First-principles data

crystal  system  functional  remark  result
Ge(100)-(2×1):H with one H per dimer atom  etch step (*Ge)2(*GeH)GeBr + HCl(g) → (*Ge)2GeBrCl + *GeH2 (HCl breaking the Ge-Ge dimer bond), 1.28 nm² cell  HSE06-D3(BJ)//r²SCAN+rVV10  r2SCAN+rVV10 missed its lab check on barriers; a lower path may exist  activation barrier (from the adsorbed state) 1.63 eV; transition-state energy (relative to the separated reactants) 1.34 eV; reverse barrier 1.27 eV
otherwise clean 2×2-reconstructed GaAs(111)A  reaction C2H5* + H* → C2H6(g) (recombinative desorption) at two bonded surface atoms (Ga-C2H5 and As-H), 1.66 nm² cell  r²SCAN+rVV10  this method missed its lab check on barriers; a higher saddle may lie on the way  activation barrier 1.42 eV; reverse barrier (from the adsorbed products) 2.05 eV
β-Si3N4(0001) with 6.0 NH2 and 6.0 NH per nm²  etch step (*N)2(*NH)Si(SH) + HF(g) → (*N)2(*NH)SiF + H2S(g) (HF replacing SH), 1.50 nm² cell  HSE06-D3(BJ)//r²SCAN+rVV10 with a CCSD(T) cluster correction  r2SCAN+rVV10 missed its lab check on barriers  activation barrier (from the adsorbed state) 2.30 eV
adsorbate-free Cu(111)  reaction F* + BF2* → BF3 (ligand's removal by a reducing agent's fragment; following BF3 → BF2* + F*; the grafted B is bonded to two Cu of the surface), 0.88 nm² cell  r²SCAN+rVV10  not checked against measurements  activation barrier 0.28 eV; reverse barrier (from the adsorbed products) 1.40 eV
MgF2 (110)  ligand transfer F* + AlCl(CH3)2 → CH3* + AlFCl(CH3), which hands CH3 to a top Mg atom (originally bonded to 5 F; already with 1 CH3 in place of as many F), 1.58 nm² cell  r²SCAN+rVV10  this method missed its lab check on barriers; no saddle was found; the ligand ends on another atom  activation barrier (from the adsorbed state) 3.02 eV
α-quartz SiO2(0001) at a geminal silanol density of 9.7 nm⁻²  reaction O-H* + InMe3 → O-InMe2* + CH4 (first ligand exchange), 1.44 nm² cell  RPBE//r²SCAN+rVV10  r2SCAN+rVV10 missed its lab check on barriers  activation barrier (from the adsorbed state) 0.45 eV; transition-state energy (relative to the separated reactants) 0.80 eV; reverse barrier (from the adsorbed products) 1.85 eV; overall barrier (largest rise from any state to a later one, desorption included) 0.80 eV
otherwise unpassivated Si(001)-(2×1)  reaction Ga(CH3)2* → GaCH3* + CH3* (decomposition of an adsorbed fragment; the group's CH3 moves to a surface Si atom that is three or more bonds from its site, and its Ga atom bonds to a surface Si atom that is two bonds from its site) at the two atoms of one dimer (Si-Ga(CH3)2 and Si-CH3), 2.36 nm² cell  HSE06-D3(BJ)//r²SCAN+rVV10  r2SCAN+rVV10 missed its lab check on barriers; a state with two lone dangling bonds may have a lower, spin-polarized form; the reference surface relaxed to a lower form  activation barrier 0.21 eV; reverse barrier 1.26 eV
otherwise clean Si(001)-2×1, with its top layer of Ge  reaction SbH* → Sb* + H* (decomposition of an adsorbed fragment; the group's H moves to a surface Ge atom that is bonded to its site) bridging neighbouring atoms of two dimers in one row (Ge and Ge), 2.36 nm² cell  RPBE//r²SCAN+rVV10  r2SCAN+rVV10 missed its lab check on barriers; a state with two lone dangling bonds may have a lower, spin-polarized form  activation barrier 0.54 eV; reverse barrier 0.78 eV
bare InP(110)  etch step XeF2(g) → 2 F (each on 1 In) + Xe (near the surface, with no covalent bond to it) (XeF2 breaking its Xe-F bond), 1.47 nm² cell  RPBE//r²SCAN+rVV10  not checked against measurements  activation barrier (from the adsorbed state) -0.02 eV; transition-state energy (relative to the separated reactants) -0.17 eV; reverse barrier 2.78 eV
H-covered AlN(000-1)  reaction GeH4(g) + H* → GeH3* + H2(g) (exchange with a surface group; the molecule's Ge atom gives one of its own H atoms to the leaving group, and takes the surface's) at a surface N atom, H on three top atoms in four, 1.00 nm² cell  r²SCAN+rVV10  not checked against measurements; a lower path may exist  activation barrier (from an intermediate) 3.01 eV; transition-state energy (relative to the separated reactants) 2.41 eV; reverse barrier (from the adsorbed products) 2.50 eV
silicon oxycarbide (amorphous, 9 at% C, 0 at% H, model formula Si42C10O64)  reaction Si-C + CH3OH → Si-OCH3 + H-C of one molecule with one Si-C bond, at one 1.93 Å bond picked as typical, with the attacked Si bonded to 2 O and 2 C, and the leaving C to 4 Si at angles of 109°, 113° and 117° to the bond  PBE0-D3(BJ) on r²SCAN+rVV10 geometries  barely checked against measurements; the glass is a bond-switching model; other bonds change too; probably about 0.2 eV too low, to judge by coupled cluster on molecules; includes the molecule's move from another atom, where it may react more easily  activation barrier (from the molecule's lowest state beside the bond) 4.02 eV
(0001) surface of α-Al2O3, hydroxylated with 15.3 bridging OH per nm²  reaction O-H* + AlHMe2 → O-AlMe2* + H2 (first ligand exchange), 1.37 nm² cell  HSE06-D3(BJ)//r²SCAN+rVV10  r2SCAN+rVV10 missed its lab check on barriers; a higher saddle may lie on the way; other bonds change too  activation barrier (from the adsorbed state) 0.47 eV; transition-state energy (relative to the separated reactants) -1.48 eV; reverse barrier (from the adsorbed products) 0.69 eV
hydroxylated m-ZrO2(-111) surface with 4.5 nm⁻² of bridging OH  reaction O-AlMe(OiPr)* + H2O → O-Al(OH)(OiPr)* + CH4 (co-reactant's ligand exchange; following O-H* + AlMe2(OiPr) → O-AlMe(OiPr)* + CH4; the grafted Al is bonded to two O of the surface), 1.33 nm² cell  RPBE//r²SCAN+rVV10  r2SCAN+rVV10 missed its lab check on barriers; a higher saddle may lie on the way; the barrier may be largely the molecule's release from another site  activation barrier (from the adsorbed state) 1.50 eV; transition-state energy (relative to the separated reactants) 0.84 eV; reverse barrier (from the adsorbed products) 1.98 eV
otherwise Cl-terminated Ge(001)-(2×1)  reaction I* + H* → HI(g) (recombinative desorption) at the two atoms of one dimer (Ge-I and Sn-H), 2.56 nm² cell  r²SCAN+rVV10  this method missed its lab check on barriers  activation barrier 1.17 eV; reverse barrier (from the adsorbed products) 0.14 eV; overall barrier (largest rise from any state to a later one, desorption included) 1.84 eV
otherwise H-terminated diamond(001)-(2×1) surface  reaction B(CH3)3(g) → B(CH3)2* + CH3* (dissociative adsorption) at the two atoms of one dimer (bare C and bare C), 1.01 nm² cell  ωB97M-V//r²SCAN+rVV10  r2SCAN+rVV10 missed its lab check on barriers  activation barrier (from the adsorbed state) 0.66 eV; transition-state energy (relative to the separated reactants) 0.19 eV; reverse barrier 2.77 eV; overall barrier (largest rise from any state to a later one) 0.66 eV
amorphous AlF3  ligand transfer F* + TiCl4 → Cl* + TiFCl3, which hands Cl to a top Al atom (originally bonded to 5 F), 1.39 nm² cell  HSE06-D3(BJ)//r²SCAN+rVV10  r2SCAN+rVV10 missed its lab check on barriers; a lower path may exist; one site of one small amorphous model; the barrier may be largely the molecule's release from another site  activation barrier (from the adsorbed state) 0.78 eV; transition-state energy (relative to the separated reactants) -0.08 eV; reverse barrier (from the adsorbed products) 0.81 eV; overall barrier (largest rise from any state to a later one, desorption included) 0.97 eV
fluorinated rutile TiO2(110), with 5.2 terminal F and 5.2 bridging F per nm²  etch step *TiF + HF(g) → *TiF-F + H (on 1 O) (HF splitting its H-F bond), 1.15 nm² cell  rev-vdW-DF2//r²SCAN+rVV10  not checked against measurements; sensitive to the slab's thickness; the surface is metastable, as it has a lower form  activation barrier (from the adsorbed state) 1.13 eV; transition-state energy (relative to the separated reactants) 0.93 eV; reverse barrier 0.20 eV; overall barrier (largest rise from any state to a later one) 1.13 eV
clean (10-10) facet of wurtzite-structure ZnO  ligand transfer O* + SiF4 → O-SiF3* + F*, which hands F to a top Zn atom (originally bonded to 3 O), 1.34 nm² cell  HSE06-D3(BJ)//r²SCAN+rVV10  not checked against measurements; a higher saddle may lie on the way; the saddle covers only a later part of the step  activation barrier (from the adsorbed state) 0.55 eV; transition-state energy (relative to the separated reactants) -1.37 eV
Cl-covered W(110) (0.9 Cl atoms per nm² on the terrace)  etch step *WO2Cl + *Cl → WO2Cl2(g) (the W is an adatom, and takes Cl from the terrace), 1.13 nm² cell  rev-vdW-DF2//r²SCAN+rVV10  not checked against measurements; a higher saddle may lie on the way  activation barrier 0.81 eV
H-passivated GaN(000-1)  reaction Mg(C5H5)2(g) + H* → MgC5H5* + C5H6(g) (exchange with a surface group; the molecule's C atom bonds to the surface group's H atom, and the rest of the molecule stays on the surface) at a surface N atom, H on three top atoms in four, 1.05 nm² cell  RPBE//r²SCAN+rVV10  not checked against measurements; a lower path may exist  activation barrier (largest rise from a minimum to a saddle) 1.42 eV
bare TiN(111), ending in Ti  etch step CH3F(g) → CH3 (on 3 Ti) + F (on 3 Ti) (CH3F breaking its C-F bond), 0.93 nm² cell  r²SCAN+rVV10  not checked against measurements; its electronic state is in doubt; r2SCAN+rVV10's magnetism here may be an artefact  activation barrier (from the adsorbed state) 0.27 eV; reverse barrier 4.48 eV